First-principles data

crystal; symmetry; method; computed band gap [eV]
CsBiCdTe3; Cmcm; HSE06; 1.30